First-principles data

ZnCd7S2Se4Te2 (space group Imm2) | vdW-DF3-opt1 (remark: doubtful: it includes the strain energy of another functional's geometry) | ΔHf: -0.5 eV/atom
Co2BiO6 (space group P-31m) | r2SCAN | ΔHf: -1.1 eV/atom
In4PAsSb2 (space group P3m1) | HSE06 (remark: doubtful: it includes the strain energy of another functional's geometry) | ΔHf: -0.2 eV/atom
Ba2Y2AgAuTe6 (space group Amm2) | rMS-RPBEl | ΔHf: -1.3 eV/atom